Q: What does r2SCAN with a full core hole give for an O atom (neighbours Ga at 1.84 Å (which has 4 O), Ga at 1.88 Å (5 O), Zn at 2.03 Å (4 O)) in amorphous In-Ga-Zn-O (In:Ga:Zn = 1:2:1) (defect-free, melt-quenched sample 5, broadened by 1 eV, energy scale aligned to the experimental peak of ZnO) (remark: such values missed their lab check; a learned potential made the glass)?
A: The O K-edge XANES onset energy at σ = 0.25 Mb is 532.46 eV, the E_centroid (O K-edge XAS, 528–548 eV) is 538.46 eV, the location of the 1st of 2 maxima in the O K-edge absorption cross-section is 536.1 eV and the O K-edge photoabsorption peak location (no. 2 of 2) is 545.0 eV.